HSE06-D3(BJ)//r2SCAN+rVV10 predicts that the etch step (*O)2SiF2 + HF(g) + NH3(g) → (*O)SiF3 + *OH + NH3(g) (HF breaking the Si-O back bond, with NH3 as the proton's relay; once the site has reacted with 1 HF) on amorphous SiO2 with 4.1 OH per nm² (at a site where one Si atom starts bonded to F at 1.57, F at 1.58, O at 1.59, O at 1.61 Å, 1.45 nm² cell) (remark: not checked against measurements; one patch of a glass that a learned potential made; one site of one small amorphous model; the surface is metastable, as it has a lower form) has a co-adsorption energy of both molecules before reaction (negative if bound) of -1.74 eV, a reaction energy (from the separated reactants to the separated products) of -0.55 eV, a reaction energy (from the separated reactants to the adsorbed products, before desorption) of -1.16 eV and a desorption energy of the gaseous product of 0.60 eV.